Within GGA-PBEsol, Cd4SeO3 (Cm) (remark: doubtful: the cell and its end members may not have kept one structure) is found to have an energy of mixing from CdSe and CdO in the P63mc structure of 72.63 meV/atom.